First-principles data

With MS-PBEl, we obtain for the (110) surface of AgAuMg2 (Fm-3m, no. 225) (slab thickness = 18.5 Å) a calculated bandgap of 0.00 eV.